Simulation summary

crystal, symmetry, system, functional, remark, result
Si(001)-(2×1) slab with the remaining surface sites passivated by hydrogen, -, "band of the twist of SiH2 bonded to Ge and Si (mixed with the rock of SiH3 bonded to Si; wag of SiH2 bonded to Ge and Si; one mode per cell) at the reacting site after the step Si2H6(g) → Si2H5* + H* (at the two atoms of one dimer (bare Si and bare Ge)), 2.4 nm² surface cell", r2SCAN+rVV10, not checked against measurements; the product may have lower forms, IR band intensity per simulation cell (electric field along the surface normal) 4.9 km/mol
gallium monoarsenide, -, "N-S pair (N_As–S_As), charge 0, spin 1/2, about Cs symmetry, nucleus: As with 4 Ga at 2.44 to 2.55 Å, 2.55 Å from the atom with the most spin, mean of 2 alike", DD-PBE0 on HSE06 geometries, this charge is never the stable one; probably depends on the cell's size, arsenic-75 quadrupolar coupling constant C_Q 29.8 MHz; spin density integrated over the atom's Voronoi cell 0.046 electrons
germanium, Fd-3m, "substitutional Cu on the Ge site at the 90° Shockley partial dislocation, Burgers vector 1/6⟨112⟩, line along ⟨110⟩, glide plane (111), core structure: glide set, with the single-period reconstruction, one defect per 16.1 Å of line", dielectric-dependent r2SCAN hybrid on r2SCAN geometries, "the same calculation in r2SCAN missed its lab check in Si; the clean core has a lower form, which was corrected for; an electronic state is unsure", "binding energy to the dislocation (positive = attractive) for a mid-gap Fermi level, charge state -1 at the core and -2 in the bulk 1.21 eV"
bare monoclinic ZrO2(-111), -, "surface Zr atom (bonded to 6 O, and to Cl of the adsorbate; 1.4 Å below the adsorbate-free surface's top heavy atom) beside intact adsorbed Cl2, coverage 0.75 per nm²", PBEsol ΔSCF on r2SCAN+rVV10 geometries, "its lab check passed, but had no case like this; at best metastable, as a reacted form is lower; less sure for a transition metal in a compound", E_B(Zr 3d5/2) − E_B(substrate Zr 3d5/2) -0.01 eV
disilicon dinitride oxide, Cmc21, "Ni_i migration, path: the lowest for long-range travel along one line, charge +1", r²SCAN, a rival form or path lies close; the supercell may bias an open shell's anisotropy; a doubtful electronic state; not checked against measurements, "activation energy for migration under hydrostatic strain, volume change -1.5% 0.250 eV; activation energy for migration under hydrostatic strain, volume change +1.5% 0.137 eV; migration energy at +2% biaxial strain in the (001) plane 0.100 eV; activation energy for migration with uniaxial stress along [100] giving -1% strain 0.182 eV; activation energy for migration with uniaxial stress along [100] giving +1% strain 0.196 eV"
reaction Al(CH3)2Cl* → Al(CH3)2* + Cl* on Al-terminated RuAl(100) precovered with 2.5 acac per nm², -, "1.61 nm² cell, acac: acetylacetonate", harmonic transition-state theory on r2SCAN+rVV10//rev-vdW-DF2, "the same calculation in rev-vdW-DF2 missed its lab check on clean surfaces' barriers; the saddle has no imaginary mode on a rigid slab; any barrier to entering the layer is left out; may be too fast, as any rise to the separated fragments isn't counted", "log10 of the reactive sticking coefficient at 300 °C, neglecting site blocking by the layer 0.0"
a shorted capacitor of polar (Pca21) ZrO2 (001) between Ti-ended TiN(111) electrodes, -, "8 cation planes thick, rock-salt TiN strained to fit the film, abrupt single-domain model, polarization counted from cubic fluorite, with 1/2 F added for each outermost cation at its top interface, polarized away from the top interface, at the interface that the polarization points toward", r2SCAN+rVV10, not checked against measurements; the film reconstructed here, interlayer spacing between the last cation layer of the film and the first electrode layer 2.60 Å; first-layer buckling of the electrode 0.28 Å; area-normalized Bader charge of the adjacent half-electrode 5.71 e/nm²; average Bader charge per O atom in the film's outermost O layer -1.42 e; height of the film's outermost O atom relative to its last cation plane 1.52 Å
fluorinated α-Al2O3(0001) (15.3 bridging F/nm²) after adsorption of 5.8 HF/nm², -, 1.37 nm² supercell, RPBE//r2SCAN+rVV10, "a rebuilt layer, which a real surface needn't reach", "shift of the vacuum level from the unmodified surface, relative to the potential deep in the slab -0.89 eV"
O interstitial near the amorphous HfO2/monolayer MoS2 interface, -, "0.0 Å into the monolayer MoS2 from interface 2, bonded to 1 Hf + 1 S at charge 0, bonded to 1 Hf + 1 S at charge -2", r2SCAN+rVV10, one site in one model; includes a wider rearrangement of the stack; not converged with the cell's size; the same calculation in HSE06 missed its lab check, "effective correlation energy U (negative for negative-U behavior), charge state -1 0.01 eV"
amorphous oxide with a metal composition of In:Ga:Zn = 1:4:1, -, "O atom (bonded to 2 In and 2 Ga; to 1 In and 2 Ga without the defect; 3.33 Å from the defect) at an O vacancy holding one H (charge +1; as H on metal; the missing O was bonded to 1 In, 2 Ga and 1 Zn; nearest metals Ga at 1.8 Å, In at 2.3 Å, Ga at 2.8 Å, Zn at 2.9 Å and Zn at 3.2 Å)", r²SCAN, "not checked against measurements; a learned potential made the glass; without the cell's charged background, about 0.2 eV higher per unit of positive charge; with the core hole its sign may differ", initial-state contribution to the O 1s binding energy shift from the average over O atoms in the defect-free film -0.04 eV; initial-state O 1s core-level binding energy shift relative to the same atom in the defect-free structure 0.45 eV
amorphous Ga-Zn-O with Ga:Zn = 2:1, -, "O atom (of a hydroxyl; neighbours Ga at 1.93 Å (which has 5 O), Ga at 2.09 Å (4 O); H at 0.973 Å; 0.97 Å from the defect) at interstitial H (charge -1; as a hydroxyl; nearest metals Ga at 2.4 Å, Ga at 2.5 Å, Ga at 2.6 Å, Ga at 2.8 Å and Zn at 3.0 Å)", r2SCAN ΔSCF, "a learned potential made the glass; metals trap two of the electrons; includes a lasting rearrangement of the glass; without the cell's charged background, about 0.2 eV higher per unit of positive charge", O 1s BE shift vs. mean O BE of the defect-free film 0.36 eV
the reaction SiH2I2* → SiH2I* + I* on Si-terminated NiSi2(111) precovered with 6.1 I per nm², -, 1.15 nm² cell, harmonic transition-state theory on RPBE//rev-vdW-DF2, "the reactant is unbound in this method, so this means little", base-10 logarithm of the forward reaction rate constant in s⁻¹ at 200 °C -3.2; base-10 logarithm of the forward reaction rate constant in s⁻¹ at 300 °C -0.5; base-10 logarithm of the forward reaction rate constant in s⁻¹ at 400 °C 1.4
single oxygen vacancy with an added NH unit near the amorphous SiO2/amorphous InGaZnO4 heterointerface, -, "in the amorphous InGaZnO4, 1.3 Å away from interface 1", TASK, one site in one model; shallow levels aren't counted; the passivant doesn't stay bonded at the defect; the defect moves or rebonds away from this site; a more oxidized form may be more stable, stable charge state at the VBM of amorphous InGaZnO4 6 e
interstitial H near the interface of Al2O3 on In-terminated InP(001), -, "4.4 Å into the amorphous Al2O3 from interface 1, the upper cation-terminated (001) face of InP against Al2O3, bonded to 1 O at charge +1, bonded to 2 Al at charge -1, Fermi level at the VBM of InP, against H2 molecules", HISS, one site in one model; not checked against measurements, formation energy for a defect charge of 0 2.30 eV; formation energy for a defect charge of -1 3.14 eV
4H-carborundum, -, "interstitial Fe (Fe_i), polytype 4H, charge state 0, 2 unpaired e⁻", HSE06 (partly with r2SCAN force constants) + T-matrix, "not checked against measurements; leaves out scattering by the defect's spin or reorientation; from a small supercell, whose images affect the defect strongly", lowest phonon scattering resonance frequency (sharp or broad) from phase-shift analysis 2.8 THz
amorphous SiO2 with 1.4 free OH per nm², -, "ligand transfer O* + POCl3 → O-POCl2* + Cl*, which hands Cl to a top Si atom (originally bonded to 4 O), 1.45 nm² supercell", r2SCAN+rVV10, "one patch of a glass that a learned potential made; the site is in a strained three-membered ring; the surface is metastable, as it has a lower form", ΔE_ZPE for the barrier measured from the adsorbed state -0.03 eV; difference in zero-point vibrational energy between the transition state and the separated reactants 0.02 eV; zero-point correction to the adsorption energy before reaction 0.04 eV; ZPVE correction to ΔE_rxn (product relative to separated reactants) 0.07 eV